Computed values

Crystal  Space group  System  Functional  Remark  Result
Cu2Al  P-3m1  (10-10) surface, 7.1 Å film  DFT (LDA)  doubtful: the cells may differ in a second way, such as a distortion that only some of them made, so their differences needn't come from the stated change  DOS near EF (about ±0.2 eV) 0.289 states/eV per atom
SrGaSb  Pnma  -  DFT-r2SCAN  -  formation enthalpy -0.80 eV/atom
ordered In0.5Al0.5S(100) slab  I4/mcm  11.7 Å film  SCAN+rVV10  doubtful: it includes the strain energy of another functional's geometry  specific surface energy 0.27 J/m2
CuAsSe(100) slab  Pnma  17.4 Å film  r2SCAN+SOC  doubtful: it includes the strain energy of another functional's geometry  specific surface energy 0.38 J/m2
YHfP2(11-20) slab  R-3m  5.7 Å film  PET-MAD-S 1.6 (machine-learned potential)  -  specific surface energy 1.65 J/m2
L21 ErCu2In  -  Ge substitutional on In (Ge_In), 1 in 8  DFT-PBEsol  -  substitutional energy -0.02 eV
Cs2TlTiBr6  I4/mmm  Se substitutional on Br (Se_Br), 1 in 18  DFT-PBEsol  -  net spin magnetic moment per cell 2 μ_B; max. atomic spin moment ms 0.771 μ_B
SbTaO4  Pnna  N substitutional on O (N_O) (2-fold site), 6.25% N  DFT-PBEsol  -  net spin magnetic moment per cell 1 μ_B; max. atomic spin moment ms 0.464 μ_B
FeCoNi2  P-3m1  (10-10) surface, 6.4 Å film  DFT-PBEsol  -  average nearest-neighbor distance ⟨dNN⟩ 2.411 Å; geometric slab thickness excluding atomic radii 5.426 Å; minimum nearest-neighbour distance 2.376 Å
LuScS2Br2  Pmm2  -  MACE-MPA-0+D3(BJ) (machine-learned potential)  -  incompressibility 25 GPa
Cd3HgZn3Te7  R3m  Mg substituting for Zn (site 1 of 3), 1 in 9  DFT-r2SCAN  -  a-axis lattice constant 4.511 Å; lattice parameter c 77.70 Å; avg. dopant–NN distance (4 neighbors) 2.816 Å; volumetric strain based on volume per atom 0.792 %
Ti4VPd3(110) slab  P4/mmm  8.1 Å film  DFT-PBEsol  doubtful: the average over energy may be far from the value at the Fermi level itself, and can even change the other way  DOS near EF (about ±0.2 eV) 1.381 states/eV per atom